the reaction C2H4* + O* → CH2CH* + OH* on Mo(321) / RPBE//rev-vdW-DF2 (remark: not checked against measurements) / reaction energy with each species adsorbed separately 0.16 eV
reaction Ru(PhEt)(chd)* → Ru(cyclo[C(CH2CH2)CHCHCHCHCH])(chd)* + H* on Ru(10-15), PhEt: ethylbenzene, chd: 1,3-cyclohexadiene / RPBE//rev-vdW-DF2 (remark: this method puts whole depositions too far uphill; a bond is so stretched that an adsorbate may be little more than its pieces) / reaction energy with each species adsorbed separately 0.42 eV
amorphous SiO2 with 4.1 OH per nm², reaction WF6 → WF5* + F* at a full inhibitor layer of (dimethylamino)trimethylsilane (bound by SiMe3(NMe2) + H* → SiC3H9* + C2H7N; 2.8 per nm²), 1.45 nm² cell / r²SCAN+rVV10 (remark: not checked against measurements; one patch of a glass that a learned potential made; the slab has a lower form) / reaction energy with the products still adsorbed, referenced to the separated reactants 0.40 eV
surface reaction CH2C* → CHC* + H* on the Al-terminated γ-TiAl(110) surface / RPBE//rev-vdW-DF2 (remark: not checked against measurements) / reaction energy with each species adsorbed separately -0.30 eV